Computed values

According to DFT (PBEsol), a neutral Sb-on-Ga antisite (site 3 of 5) in Ga5Al3Sb8 in Cm (48-atom cell) has a theoretical HOMO-LUMO energy gap ΔEHL of 0.000 eV.